Computed values

Formula & System & Functional & Remark & ¹⁷O quadrupole coupling C_Q (eQV_zz/h) [MHz] & ηQ \\
\hline
InGaZnO₄ quenched into the amorphous state at 270 K ps⁻¹ & O atom (bonded to 2 In, 1 Ga and 1 Zn; 3.18 Å from the defect) at an O vacancy holding one H (charge -1; as H on metal; the missing O was bonded to 2 In, 1 Ga and 1 Zn; nearest metals Ga at 1.8 Å, Zn at 1.9 Å, In at 2.3 Å, In at 3.5 Å and In at 3.6 Å) & DFT-r2SCAN & such values missed their lab check; a learned potential made the glass; metals trap two of the electrons, and in HSE06 such forms are almost never as stable as charge +1; includes a lasting rearrangement of the glass & 0.87 & 0.71 \\